Crystal & Space group & Method & Result \\
\hline
CaCoNiAs₂ (calcium cobalt nickel arsenide) & #119 & r2SCAN & imaginary part of the interband dielectric function at 3 eV 7.2; imaginary part of the interband dielectric function at 5 eV 7.7 \\
Nb₂MnSi₂ (niobium manganese silicide) & #12 & r2SCAN & single-crystal elastic constant C11 293 GPa; single-crystal elastic constant C12 137 GPa; single-crystal elastic constant C13 100 GPa; single-crystal elastic constant C22 288 GPa; single-crystal elastic constant C23 124 GPa; single-crystal elastic constant C33 337 GPa \\
La₄Ru₂Sn intermetallic & #9 & r2SCAN & principal component of the electric field gradient at the tin site -12.3 ×10²¹ V/m²; asymmetry parameter of the electric field gradient at Sn 0.90 \\
CsAtF & #139 & r2SCAN+rVV10 & Cs 5p orbital occupancy per atom 6.0; occupied Cs 5p band center relative to the valence band maximum -7.76 eV; At 6p orbital occupancy per atom 4.9; occupied At 6p band center relative to the valence band maximum -1.89 eV; F 2p orbital occupancy per atom 5.8; occupied F 2p band center relative to the valence band maximum -3.19 eV \\
Ca3Y2Sb3O14 & C2/m & r2SCAN & bulk modulus K 146 GPa \\
Cu₃ZnFe₄O₁₂ (copper zinc iron oxide) & #204 & r2SCAN+U & net magnetic moment μ 0.45 μB per atom \\
CsH₂PO₂ (caesium hypophosphite) & #62 & r2SCAN & E_f -1.44 eV atom⁻¹ \\
CsLiNbCl₆ (cesium lithium niobium chloride) & #163 & r2SCAN+rVV10 & effective valence band density of states (300 K) 1.3e+21 cm⁻³; valence-band separation Ev1 − Ev2 within the VBM spin channel 0.00 eV; energy spacing ΔE between the α- and β-spin valence-band tops 2.58 eV \\